DFT results

Compound, Case, Method, Remark, ¹⁷O C_Q [MHz]
amorphous InGaZnO4 of low density (5.53 g/cm³), "O atom (bonded to 1 In, 1 Ga and 1 Zn; 3.06 Å from the defect) at an O vacancy (charge +2; the missing O was bonded to 1 In, 1 Ga and 1 Zn; nearest metals Ga at 1.8 Å, Zn at 1.8 Å, In at 2.2 Å, Zn at 2.8 Å and Zn at 3.3 Å)", LAK on r2SCAN geometries, such values missed their lab check; a learned potential made the glass, 4.03